Cu(111)/bcc Ta(110) CSL heterointerface containing Ti, interfacial solute density of one atom per 0.78 nm², 14:10 surface cells in coincidence at 10.2°, tantalum layer strained by 3.1% and -2.7% by RPBE (remark: the same calculation in r2SCAN missed its lab check; an idealized interface, with no sites tried inside the Ta; the conductor would break within itself first) → Rice-Wang change in work of separation per solute atom, solute on the Cu fracture surface (negative if embrittling) 0.25 eV